Computed values

With HSE06, we obtain for the complex formed by oxygen-site nitrogen and oxygen-site nitrogen in monoclinic HfO2 (charge -1, spin 1/2, on the O site with 4 Hf at a mean 2.20 Å and the O site with 4 Hf at a mean 2.20 Å, about Ci symmetry, nucleus: Hf with 6 O at 2.06 to 2.27 Å and 1 N at 2.23 Å, 2.23 Å from the atom with the most spin, mean of 2 alike) (remark: this charge is never the stable one; the isotropic part lacks core polarization) a Hf-177 isotropic HFCC of 19.6 MHz and a ¹⁷⁷Hf dipolar HFC A_dip (A∥ = A_iso + 2A_dip) of 3.39 MHz.